Calculations on an O atom (neighbours Zn at 1.91 Å (which has 3 O), In at 2.10 Å (5 O), In at 2.10 Å (4 O); 2.87 Å from the defect) at an O vacancy (charge 0; the missing O was bonded to 2 In, 1 Ga and 1 Zn; nearest metals Zn at 1.8 Å, Ga at 1.9 Å, In at 2.6 Å, In at 2.6 Å and Ga at 3.3 Å) in reduced-density amorphous InGaZnO4 (ρ = 4.75 g cm⁻³) with LAK ΔSCF on r2SCAN geometries (remark: not checked against measurements; a learned potential made the glass) yield an O 1s core-level binding energy shift relative to the O average in the defect-free film of 0.15 eV.